crystal & space group & case & functional & remark & result \\
\hline
3-atom Ru cluster on the hydroxylated m-HfO$_2$ ($\bar{1}$11) surface, with terminal and bridging OH coverages of 2.3 and 2.3 nm⁻² & - & lowest form found, unreacted with the surface & r2SCAN+rVV10 & this method missed its lab check; the intact adatom is only metastable; rests on an intact structure that is metastable against reacting with the surface & E$_b$/n relative to isolated adatoms (positive = attractive) 0.79 eV; detachment energy of one atom to an isolated adatom 1.75 eV \\
Ga-Zn-O in the amorphous phase (Ga:Zn at. ratio 1:1) & - & O atom (bonded to 4 Zn; 3.37 Å from the defect) at an O vacancy (charge 0; the missing O was bonded to 1 Ga and 3 Zn; nearest metals Zn at 1.5 Å, Zn at 1.6 Å, Zn at 1.9 Å, Ga at 1.9 Å and Zn at 3.7 Å) & r2SCAN & such values missed their lab check; a learned potential made the glass & ¹⁷O quadrupole coupling C_Q (eQV_zz/h) -1.97 MHz; electric field gradient asymmetry parameter 0.85 \\
intermediate in the gas-phase ligand-exchange reaction RhCl(PF3)2 + Al(C2H5)3 → Rh(C2H5)(PF3)2 + Al(C2H5)2Cl & - & spin singlet, original and newly formed bonds coexisting & ωB97X-D3(BJ) & - & ΔS(298 K, 1 bar) relative to separated reactants -209.5 J/(mol K); length of the extra rhodium-aluminum bond connecting the two reaction partners 2.65 Å; Mayer bond order of the additional Rh–Al bond between the two reactants 0.25; net Hirshfeld charge on the first reactant moiety 0.06 e \\
In-Ga-O in the amorphous phase (In:Ga at. ratio 3:1) & - & O atom (bonded to 3 In and 1 Ga; 2.99 Å from the defect) at an O vacancy holding two H (charge 0; as two H on metals; the missing O was bonded to 2 In and 2 Ga; nearest metals Ga at 1.8 Å, In at 2.3 Å, Ga at 2.5 Å, In at 2.6 Å and Ga at 3.5 Å) & r2SCAN & such values missed their lab check; a learned potential made the glass & ¹⁷O quadrupole coupling C_Q (eQV_zz/h) -3.14 MHz; electric field gradient asymmetry parameter 0.82 \\
hafnium zirconate & Pc & H$_{i}$–W$_{Hf}$, net spin 2 μB at charge +1 and 1 μB at charge 0, in a metastable form at charge +1 & HISS & a lower electronic state was found; one vibration describes it poorly; such values missed their lab check & HR factor, q = +1, starting at the q = 0 geometry 42; effective vibrational energy ħΩ of the charge +1 state along the +1/0 configuration coordinate 87 meV; HR factor, q = 0, starting at the q = +1 geometry 23; effective vibrational energy ħΩ of the charge 0 state along the +1/0 configuration coordinate 95 meV \\
CH$_3$C* dissociation to CH$_2$C* and H* on NiSi(010) with mixed Ni/Si termination (indexed with b < a < c) & - & - & rev-vdW-DF2 & not checked against measurements & reaction energy E$_{rxn}$, non-interacting separate adsorbates -0.18 eV \\
H-transfer step from adsorbed CNH$_2$ to the Pt(111) surface, CNH$_2$* → CNH* + H* & - & - & harmonic transition-state theory on rev-vdW-DF2 & this method missed its lab check on barriers & log10 k$_{fwd}$ (s⁻¹) at 200 °C -1.0; log10 k$_{fwd}$ (s⁻¹) at 300 °C 1.3; log10 k$_{fwd}$ (s⁻¹) at 400 °C 2.9; lg(k$_{rev}$/s⁻¹) at 300 °C, site-normalised, unit coverages 4.7 \\
ZnInGaO4 & R3m & La on In's site, ordered model, neutral, 1e20 defects/cm³, 300 K, relaxation-time approximation & r2SCAN + T-matrix and Boltzmann transport & this method missed its lab check; the real, disordered material conducts heat much less well & phonon mean free path Λ corresponding to a normalized cumulative thermal conductivity of 50% 190 nm \\
gas-phase transfer of the allyl ligand from CpMo(CO)2(allyl) to AlH(CH$_3$)$_2$, yielding CpMo(CO)2H and Al(CH$_2$CHCH$_2$)(CH$_3$)$_2$ & - & - & ωB97X-D3(BJ) & - & S(TS) − ΣS(isolated starting reactants) at 298 K and 1 bar for step 2 of 2 on the singlet path -178.4 J/(mol K); vibrational zero-point term in H(TS) − H(separated reactants) for elementary step 2 of 2 along the singlet route 3.6 kJ/mol \\
hafnium orthosilicate & I4$_1$/amd & V$_{Si}$–P$_{Si}$, charge 0, spin 1/2, about C1 symmetry, nucleus: O with 1 O at 1.31 Å and 2 Hf at 2.18 to 2.29 Å, 1.31 Å from the atom with the most spin & HSE06 & - & smallest-magnitude principal value of the ¹⁷O hyperfine tensor 19.5 MHz; ¹⁷O HFC principal value A$_{ii}$ (second largest in magnitude) 23.6 MHz; ¹⁷O A-tensor eigenvalue of largest magnitude -122 MHz; core-polarization contribution to the ¹⁷O isotropic hyperfine coupling constant 38.0 MHz \\
near-interface Ga_As in the pseudomorphic In$_{0.5}$Ga$_{0.5}$As/InP(001) heterostructure & - & 1.0 Å into the In0.5Ga0.5As from interface 1, at a site bonded to 1 Ga + 3 In & TASK & one site in one model; the same calculation in HSE06 missed its lab check & thermodynamic charge transition level ε(-1/-2) referenced to the In$_{0.5}$Ga$_{0.5}$As valence band maximum 0.79 eV \\
In-Ga-O in the amorphous phase (In:Ga at. ratio 1:2) & - & O atom (bonded to 3 Ga; 2.71 Å from the defect) at an O vacancy holding one H (charge +1; as H on metal; the missing O was bonded to 2 In and 2 Ga; nearest metals Ga at 1.9 Å, In at 2.1 Å, In at 2.3 Å, Ga at 2.5 Å and Ga at 3.7 Å) & LAK on r2SCAN geometries & such values missed their lab check; a learned potential made the glass; the structure isn't a minimum in HSE06 & ¹⁷O quadrupole coupling C_Q (eQV_zz/h) 4.64 MHz \\